Calculated properties

PBEsol predicts that ZrHfMo2Si4 [Pmm2] has an atomic volume of 16.1 Å^3/atom.
PET-OMAD-S (machine-learned potential) predicts that Sr2HfZrO6 [Fm-3m] (at 5 GPa) has an atomic volume of 13.5 Å^3/atom.